DFT results

Formula  Symmetry  Case  Method  Remark  Result
diamond cubic Si  Fd-3m  As on Si's site next to C on Si's site, in its lowest form at each charge  HSE06  the pair may not be bound  trap level E_t − E_v (0/+1) 0.67 eV; pressure coefficient of ε(+1/0) − E_V 33 meV/GPa; pressure coefficient of E_C − ε(+1/0) -51 meV/GPa
2H-WSe2  -  Sc at the W position (Sc(W))  HSE06  less sure for a partly filled d or f shell; a charge may not be stable; not checked against measurements  trap level E_t − E_v (−3/−2) 1.50 eV; trap depth E_c − E_t (−3/−2) 0.01 eV
Si monovacancy in a free-standing WSi2N4 monolayer  -  -  r²SCAN+rVV10 + SOC  an unsure charge correction; such values missed their lab check  trap level E_t − E_v (−2/−1) 0.86 eV; trap depth E_c − E_t (−2/−1) 1.37 eV; (-1/-2) charge transition level relative to the vacuum level -4.35 eV
tetragonal perovskite PbTiO3  -  S at the O position (S(O)), Wyckoff 1b site, 1-fold coordinated by Ti, mean neighbour distance 1.76 Å  G0W0@r²SCAN + r²SCAN relaxation energies  an unsure finite-size correction; the host's gap is unsure; not converged with the cell's size; not checked against measurements  trap level E_t − E_v (0/+6) 0.52 eV
theta-Al2O3  -  vacancy-H pair (Va(Al)–H(i)), most stable configuration of each charge state  r²SCAN  not checked against measurements  trap level E_t − E_v (−1/0) 0.35 eV; pressure coefficient of ε(0/-1) − E_V -9 meV/GPa; pressure coefficient of E_C − ε(0/-1) 54 meV/GPa
sinoite (Si2ON2)  -  Ru at the Si position (Ru(Si))  DD-RSH-CAM  less sure for a partly filled d or f shell; the host's gap may be too wide  trap level E_t − E_v (0/+1) 2.09 eV; trap depth E_c − E_t (0/+1) 6.01 eV; trap level E_t − E_v (−1/0) 4.30 eV; trap depth E_c − E_t (−1/0) 3.81 eV; trap level E_t − E_v (−2/−1) 5.98 eV; trap depth E_c − E_t (−2/−1) 2.13 eV
an adatom of F on free-standing monolayer 1T-HfS2  -  -  dielectric-dependent range-separated hybrid r²SCAN  a shallow level, mostly set by the cell's size; depends on the cell's size; one charge is never the lowest in HSE06 (negative U); such values missed their lab check  trap level E_t − E_v (−1/0) 0.67 eV; trap depth E_c − E_t (−1/0) 2.38 eV; (0/-1) charge transition level relative to the vacuum level -6.82 eV
periclase (MgO)  -  Ag at the Mg position (Ag(Mg)), most stable configuration of each charge state  DD-r²SCAN  not checked against measurements  trap level E_t − E_v (0/+1) 2.62 eV; pressure coefficient of ε(+1/0) − E_V 14 meV/GPa; pressure coefficient of E_C − ε(+1/0) 51 meV/GPa